First-principles data

Crystal, Symmetry, Case, Method, Remark, Result
amorphous oxide with a metal composition of In:Ga:Zn = 1:3:2, -, "O atom (bonded to 2 In and 1 Ga; to 1 In and 2 Ga without the defect; 2.47 Å from the defect) at interstitial H (charge -1; as H on metal; nearest metals In at 1.8 Å, In at 2.3 Å, Ga at 2.4 Å, Ga at 2.7 Å and Ga at 3.1 Å)", r2SCAN, such values missed their lab check; a learned potential made the glass; usually not the lowest form at this charge; includes a lasting rearrangement of the glass, C_Q (e²qQ/h) of ¹⁷O 4.67 MHz; asymmetry parameter of the nuclear quadrupole interaction 0.35
indium nitride (InN), "P6_3mc, no. 186", "B4 structure, fully relaxed (pure) shear in the (0001)[1-100] system", r2SCAN, -, strain normal to the shear plane at 21% shear strain 0.9 %; strain normal to the shear plane at 24.5% shear strain 1.0 %; strain normal to the shear plane at 28% shear strain 1.1 %; strain normal to the shear plane at 31.5% shear strain 1.1 %; strain normal to the shear plane at 33.5% shear strain 1.1 %; strain normal to the shear plane at 35% shear strain 1.1 %
hawleyite (cadmium sulfide), -, Bi at the S position (Bi_S), DD-RSH-CAM, this method missed its lab check on levels, free-to-bound emission linewidth at 300 K (hole capture in charge state -1) 0.34 eV
titanium monosilicide (TiSi), "Pnma, no. 62", "Ni diffusion by exchange with a vacancy, substituting for Ti, with an Ti vacancy partner, cell setting b < c < a", RPBE on r2SCAN geometries, the same calculation in r2SCAN missed its lab check, diffusion activation energy at constant vacancy concentration 2.67 eV
amorphous oxide with a metal composition of In:Ga:Zn = 3:2:1, -, "O atom (bonded to 1 In and 2 Ga at 1.83 to 2.27 Å), quenched sample no. 4, free of defects", HSE06 on r2SCAN geometries, such values missed their lab check; a learned potential made the glass, C_Q (e²qQ/h) of ¹⁷O -5.80 MHz
"4H-SiC(0001), with one OH on each top Si atom", -, "ordered monolayer of the aminosilane C15H35NOSi (O-H* + R-SiMe2(NMe2) → O-SiMe2R* + HNMe2, R = 11-hydroxyundecyl)", optB88-vdW on rev-vdW-DF2 geometries, "not checked against measurements; on the hexagonally stacked one of this polytype's two terraces; a small difference, which magnifies errors", "incremental reaction energy per added molecule (2.44 → 3.05 nm⁻², negative if exothermic) -1.5 eV"
"bare θ-TaN(0001), ending in Ta", -, "surface Ta atom (bonded to 3 N, and to O of the adsorbate; level with the adsorbate-free surface's top heavy atom; one of 2 alike) beside reacted HCOOH (split into CH2O (on Ta) and O (on Ta)), 1.12 nm⁻² coverage", RPBE ΔSCF on r2SCAN+rVV10 geometries, "its lab check passed, but had no case like this; the surface is metastable, as it has a lower form; other products may be lower", binding energy offset of the tantalum 4f7/2 photoemission peak from the substrate's own peak -0.45 eV
amorphous oxide with a metal composition of In:Ga:Zn = 4:1:1, -, "O atom (bonded to 3 In; 1.89 Å from the defect) at interstitial H (charge +1; as a hydroxyl; nearest metals In at 2.5 Å, Zn at 2.5 Å, In at 2.6 Å, In at 2.8 Å and In at 3.0 Å)", r2SCAN, such values missed their lab check; a learned potential made the glass, C_Q (e²qQ/h) of ¹⁷O 3.19 MHz; asymmetry parameter of the nuclear quadrupole interaction 0.47
glassy SiO2 of low density, -, "reaction Si-O + H2 → Si-H + H-O of one molecule with one Si-O bond, one representative site, d(Si–O) = 1.62 Å, ∠Si–O–Si = 129°, attacked Si bound to 4 O, leaving O to 2 Si", transition-state theory on r2SCAN+rVV10, not checked against measurements; the glass is a bond-switching model; no tunnelling or back reaction, "lg A at 900 °C (prefactor A in s⁻¹, incl. ZPVE contribution) 9.9"
wurtzite aluminum nitride, "P6_3mc, no. 186", "missing Al atom paired with S at the N position (V_Al–S_N), charge 0, spin 1, about Cs symmetry, nucleus: Al with 3 N at 1.86 to 1.87 Å and 1 S at 2.25 Å, 3.83 Å from the atom with the most spin, mean of 2 alike", r2SCAN on HSE06 geometries, the isotropic part lacks core polarization, isotropic component of the aluminum-27 hyperfine interaction 2.41 MHz; ²⁷Al anisotropic hyperfine constant b (A∥ = a + 2b) 0.84 MHz
adsorbate-free RuAl(110), -, "ordered monolayer of the carboxylic acid C12H24O3 (R-COOH → RCOO* + ½ H2, R = 11-hydroxyundecyl)", r2SCAN+rVV10 on rev-vdW-DF2 geometries, "not checked against measurements; r2SCAN+rVV10's magnetism here may be an artefact; a small difference, which magnifies errors", "incremental reaction energy per added molecule (3.19 → 3.99 nm⁻², negative if exothermic) -2.5 eV; incremental reaction energy per added molecule (3.99 → 5.32 nm⁻², negative if exothermic) -3.1 eV"
a single Bi adatom on bare GaAs(110), -, -, HSE06+D3(BJ)//r2SCAN+rVV10, the same calculation in r2SCAN+rVV10 missed its lab check on metal adatoms, adsorption energy relative to the free atom (negative = bound) -2.027 eV
transition state for the protolysis reaction MoF5 + CH3CH(CH3)OH → Mo(CH3CH(CH3)O)F4 + HF in the gas phase, -, doublet-state reaction, ωB97X-D3(BJ), -, r(H–F) for the bond being formed 1.11 Å; Mayer bond index for the forming H-F bond 0.55
the gas-phase ligand exchange AlH(CH3)Cl + BH3 → AlH2Cl + BH2CH3, -, -, collision-limit rate theory on ωB97M-V//ωB97X-D3(BJ), "not checked against measurements; no saddle was found, and the real rate may be far lower; the pair may be trapped as a complex", upper bound on log10 k_HPL at 100 °C (k in cm³/molecule/s) -9.2; upper bound on log10 k_HPL at 200 °C (k in cm³/molecule/s) -9.2; upper bound on log10 k_HPL at 300 °C (k in cm³/molecule/s) -9.2; upper bound on log10 k_HPL at 400 °C (k in cm³/molecule/s) -9.1
the aqueous cleavage of the Si-N bond of SiF3-N(SiH3)2 (a cluster model of silicon nitride) by acetic acid, -, "3 further explicit waters, etchant at 1 mol/L, associative path", r2SCAN-D4/SMD//B3LYP-D4, this method missed its lab check, "ΔG_IM4 relative to the sum of the isolated reactants (adduct, T = 25 °C) 0.8 kJ/mol; G(TS5) − G(separated reactants) for Si–N scission and H transfer at 25 °C 9.6 kJ/mol; ΔG of the product complex vs. separated reactants (25 °C) -4.5 kJ/mol"
monoclinic hafnium oxide, "P2_1/c, no. 14", "Ta at the Hf position paired with Si at the Hf position (Ta_Hf–Si_Hf), charge 0, C1 symmetry, atom: the defect's Si, with 3 O as neighbours", r2SCAN, -, on-site IFC along the stiffest principal axis (rest of the lattice fixed) 33.3 eV/Å²; on-site force constant along the intermediate principal axis (all other atoms fixed) 25.5 eV/Å²; smallest eigenvalue of the on-site force-constant matrix with all other atoms held fixed 20.4 eV/Å²
SiO2 on Si(110), -, O atom (bonded to 2 Si at 1.61 to 1.65 Å with an angle of 153°; 3.2 Å from the defect's centre; 0.4 Å into the amorphous SiO2 from the interface) at interstitial O (charge 0; 0.3 Å into the Si from the interface) in a stack, HSE06, one small model of the interface, ground-state intrinsic atomic orbital charge q_IAO of O -0.91 e
an extra Au atom in amorphous Ru50Zr50, -, "relaxed from the largest voids, mean over sites", r2SCAN, a learned potential made the glass, "Bader charge of Au at the transition state of the easiest hop -1.39 e; atomic volume of Au from Bader analysis, saddle point of the easiest hop 24.6 Å3; μ(Au) at the saddle point, lowest-barrier hop 0 μ_B; closest-atom distance from Au at the transition state of the lowest-barrier diffusion hop 2.64 Å"
titanium diboride (TiB2), "P6/mmm, no. 191", "AlB2 prototype, fully relaxed shear in the (10-10)[-12-10] slip system", r2SCAN, -, strain normal to the shear plane at 1.4% shear strain 0.0 %; strain normal to the shear plane at 3.5% shear strain 0.1 %; strain normal to the shear plane at 7% shear strain 0.2 %; strain normal to the shear plane at 10.5% shear strain 0.5 %; strain normal to the shear plane at 14% shear strain 0.9 %; strain normal to the shear plane at 17.5% shear strain 1.5 %
a 4-layer stack of GaS in AbbA BccB CaaC AccA stacking, -, "sites lettered from the bottom, anions in capitals", rev-vdW-DF2 with spin-orbit coupling, not checked against measurements, "valence band maximum with respect to the top-side vacuum level, at 0.10 of the Γ→K distance -5.933 eV; projected weight of the highest-energy valence band state on layer 1 from the bottom 13 %; projected weight of the highest-energy valence band state on layer 2 from the bottom 36 %; projected weight of the highest-energy valence band state on layer 3 from the bottom 37 %; projected weight of the highest-energy valence band state on layer 4 from the bottom 14 %; E_C(Γ) − E_vac,top -4.183 eV"
amorphous oxide with a metal composition of In:Ga:Zn = 5:1:6, -, nearest metal to an H on metal at interstitial H (charge -1), LAK ΔSCF on r2SCAN geometries, not checked against measurements; a learned potential made the glass; some sites include a lasting rearrangement of the glass; most sites probably have a lower form, "In 3d binding energy shift scatter (1σ, 9 sites where the selected atom is In) 0.21 eV; Zn 2p binding energy shift scatter (1σ, 18 sites where the selected atom is Zn) 0.25 eV"
gas-phase dissociative electron attachment e⁻ + MnCp(CO)2(N2) → MnCp(CO)(N2)⁻ + CO, -, -, B2GP-PLYP-D3(BJ)//ωB97X-D3(BJ), not checked against measurements; the double hybrid and the other functionals disagree, thermodynamic threshold (T = 0 K) 2.59 eV
CF4/hydroxylated wz-ZnO(0001) with a bridging OH coverage of 5.6 nm⁻², -, "non-dissociative adsorption, θ = 0.92 nm⁻²", HSE06-D3//r2SCAN+rVV10, not checked against measurements; the slab has an unscreened polarization field, ΔE_ads (negative means binding) -0.19 eV
8-formula-unit perovskite BaTiO3 supercell with 4 K for Ba and 4 Nb for Ti, -, "single special quasirandom structure, fully relaxed (zero stress), SG Cc", r2SCAN+rVV10, not checked against measurements, average Nb bond length 1.987 Å; minimum first-shell bond length R_min of Nb 1.876 Å; Nb effective coordination number 5.8; max. Nb displacement from ideal site 0.13 Å; max. O displacement from ideal site 0.08 Å
"Mg- and Ta-codoped o-ZrO2 (Pca2₁), Mg at 6.25% and Ta at 12.5% of the cation sublattice", -, "stress-free, one Zr26Ta4Mg2O64 SQS, monodomain, 1 = long axis, 3 = polarization direction with fluorite as the nonpolar reference", PBEsol, not checked against measurements, stiffness tensor element c11 334 GPa; stiffness tensor element c22 361 GPa; stiffness tensor element c33 355 GPa; stiffness tensor element c23 119 GPa; stiffness tensor element c13 97 GPa; stiffness tensor element c12 130 GPa
cubic scandium oxide, "Ia-3, no. 206", "interstitial Ge diffusion, path: the lowest for long-range travel, charge 0", PBEsol, not checked against measurements, "minimum eigenvalue of ΔP_ij = P_ij(saddle) − ⟨P_ij(ground state)⟩, averaged over orientations, P being the elastic dipole tensor (positive for expansion) -2.5 eV; intermediate principal component of the activation elastic dipole, saddle point minus orientation-averaged ground state (positive if it expands the crystal) 6.4 eV; largest principal value of the saddle-point elastic dipole tensor relative to the orientationally averaged ground-state dipole tensor (positive for lattice expansion) 12.7 eV"
zinc-blende GaP, F-43m, "S on P's site next to a vacancy of Ga, charge -1, spin 1/2, about Cs symmetry, nucleus: Ga with 4 P at 2.33 to 2.38 Å, 2.33 Å from the atom with the most spin, mean of 2 alike", HSE06, the isotropic part lacks core polarization, A_iso(⁶⁹Ga) -40.0 MHz; ⁶⁹Ga anisotropic hyperfine parameter b (A∥ = a + 2b) 1.46 MHz
isolated Ni atom on a WSe2 monolayer under 3% in-plane biaxial tensile strain, -, -, PBEsol, "the same calculation in r2SCAN+rVV10 missed its lab check on metal adatoms; the adatom is metastable, as it's lower once it enters or rearranges the surface", adsorption energy relative to the free atom (negative = bound) -3.535 eV
polar orthorhombic (Pca21) Hf0.5Zr0.5O2 with Mg on 6.25% of the cation sites and compensating vacancies on 3.12% of the O sites, -, "clamped to the polar phase's (001) plane at 0% biaxial strain, in its own lowest orientation, one quasi-random Hf15Zr15Mg2O62 cell", r2SCAN, not checked against measurements, shortest axis of the pseudocubic unit cell 5.056 Å; intermediate pseudocubic lattice constant 5.091 Å; largest pseudocubic lattice parameter 5.236 Å
GaAlAs2 (space group P-4m2) with 6.25% of the As atoms replaced by Se (1.4×10²¹ cm⁻³), -, "neutral dopants arranged periodically in an ordered alloy, cell fixed to the undoped r2SCAN cell", r2SCAN, not checked against measurements, SOC correction to E_F − E_C in a rigid-band model of the pristine host at equal electron density -0.001 eV
SiH4* dissociation to SiH3* + H* on the (112) face of Si-terminated tetragonal MoSi2 carrying 2.4 (CH3)3CN per nm², -, lateral cell area: 1.65 nm², optB88-vdW//rev-vdW-DF2, the same calculation in rev-vdW-DF2 missed its lab check on clean surfaces' barriers; the clean surface's cell may differ in width, "transition-state energy relative to that on the clean surface, both referenced to the gas phase 0.48 eV"
N_O with added F near the a-HfO2/a-In2O3 interface, -, "0.6 Å deep in a-In2O3, measured from interface 1", HISS, one site in one model; shallow levels aren't counted; the defect moves or rebonds away from this site; a more oxidized form may be more stable; its depth differs with its charge, stable charge state q at E_F = E_V (amorphous In2O3) 4 e; stable charge state at the CBM of amorphous In2O3 -1 e